Formula	Symmetry	Case	Theory	Remark	Formation energy [eV atom⁻¹]
rhombohedral Sb2Se3	-	two-dimensional crystal, 1L nanosheet	PET-MAD-S 1.6+D3(BJ) (machine-learned potential)	-	-0.22
Mg2PbO4	#227	-	LDA	-	-2.15
K5Sr2Sb3	#139	-	PBE+D4	-	-0.53
Zr3ScB2C4	#38	-	LAK	doubtful: it includes the strain energy of another functional's geometry	-0.68